gas-phase reaction Ti(OiPr)4 + H2S → Ti(OiPr)3(SH) + iPrOH
functional: r²SCAN-D4//PBE0-D3(BJ)
remark: not checked against measurements; the saddle lies below the separated products; the barrier from the reactants' complex may be much higher
enthalpy of activation, ΔH‡, at T = 298 K for a single step, with separated reactants as the zero of enthalpy: 14.9 kJ/mol

gas-phase reaction Te(NEt2)2 + NH3 → Te(NH2)(NEt2) + HNEt2
functional: CCSD(T)//PBE0-D3(BJ)
remark: not checked against measurements; the barrier from the reactants' complex may be much higher
enthalpy of activation, ΔH‡, at T = 298 K for a single step, with separated reactants as the zero of enthalpy: 75.9 kJ/mol